Calculations on HgBa2O2Br2 (010) [C2/m] (6.4 Å film) with PBEsol yield an electron affinity of 1.94 eV. With v2-sregTM, we obtain for silver thiogallate (010) [Pmn21] (15.8 Å film) an electron affinity of 4.92 eV. Calculations on Mg2GeSe4 (101) [I-42m] (5.2 Å film) with HSE06 yield an electron affinity of 3.64 eV. With LDA, we obtain for a sheet of PtTeSe4 [P-1] (1 layer) an electron affinity of 4.86 eV. With HSE06, we obtain for Mg2BaAs2 (100) [I4/mmm] (12.9 Å film) an electron affinity of 3.18 eV. With r2SCAN, we obtain for the (010) surface of RbNa2Bi [Pmmn] (10.8 Å film) an electron affinity of 2.30 eV. Calculations on SiGe (100) [Pmma] (7.8 Å film, hydrogen-capped) with SCAN+rVV10 yield an electron affinity of 3.39 eV. With HISS, we obtain for Al2InPSb2 (11-20) [P3m1] (10.7 Å film) (remark: doubtful: this k-mesh is coarse for a metal) an electron affinity of 4.07 eV.